Simulation summary

With r²SCAN, we obtain for rhodium iridium phosphide (RhIrP) in P4/nmm a crystal density of 12.81 g/cm³, an energy above the lowest-energy combination of other phases of -3 meV atom⁻¹, a cohesive energy Ec of 5.98 eV atom⁻¹ and an electronic DOS g(EF) of 0.27 per eV per atom.
With r²SCAN+U, we obtain for columbite-type nickel niobate a shear modulus μ of 76 GPa and an E of 199 GPa.